DFT results

Formula; Symmetry; Functional; Remark; Undoped a-axis Seebeck coefficient at 300 K [μV K⁻¹]; Undoped a-axis Seebeck coefficient at 600 K [μV K⁻¹]; Undoped a-axis Seebeck coefficient at 900 K [μV K⁻¹]; Thermoelectric power of the undoped crystal parallel to the c axis at 300 K [μV K⁻¹]; Thermoelectric power of the undoped crystal parallel to the c axis at 600 K [μV K⁻¹]; Thermoelectric power of the undoped crystal parallel to the c axis at 900 K [μV K⁻¹]
hexagonal TmAuGe (thulium gold germanide); P6₃mc; r2SCAN+SOC; The undoped crystal's own electrons and holes change the coefficient by 10 μV/K or more up to 10²⁰ per cm³ at 300 K, up to 10²⁰ at 600 K and up to 10²⁰ at 900 K, and the second set's often at heavier doping and lower temperature too. Those values, of which some even have their sign reversed, hang on the overlap, and on giving electrons and holes the same relaxation time. r2SCAN can close a real gap; -37; -33; -24; -51; -65; -57